Calculated properties

Compound	Symmetry	Functional	Remark	Enthalpy of formation [eV/atom]
Ba₃Ti₂S₆	I4/mmm, #139	DFT-LDA	doubtful: it includes the strain energy of another functional's geometry	-1.95
Pd₃Sn₂S₂	R3̄m, #166	r²SCAN+D3(BJ)	-	-0.48